r2SCAN+D3(BJ) gives Cl_{S} (site 2 of 6) in NbW3S6Te2 [P3m1] (1 in 18) a substitutional energy of 0.58 eV. MACE-MPA-0 (machine-learned potential) predicts that Sn_{Cd} in zinc-blende CdSe [F-43m] (1 in 16) has a substitutional energy of 1.11 eV.